Computed values

r2SCAN on r2SCAN+rVV10 geometries run on a-SiO2 functionalized with OH at 4.1 groups/nm², C atom (in C5H9N2, which has no bond to the surface; bonded to H, C and N; one of 2 alike) of reacted 1,3-dimethylimidazol-2-ylidene (turned into C5H9N2 (with H from the slab, with no bond to the surface)), 0.69 nm⁻² coverage (remark: one small patch, and a learned potential made the glass; the surface is metastable, as it has a lower form; other products may be lower) finished: Bader charge of C (ground state) = 0.38 e, Bader charge of C (with the core hole, counting its charge) = -0.74 e, adsorbate's gain of Bader electrons with the core hole (which overstates the charge transfer) = 0.06